First-principles data

formula  space group  theory  result
LaRh3Ga2  P6/mmm  DFT-r2SCAN  lattice constant a 5.640 Å; lattice constant c 3.807 Å; density 9.294 g/cm³; mean distance to the nearest neighbour 2.630 Å
KScS2  P-3m1  DFT-PBEsol  elastic Debye temperature 394.8 K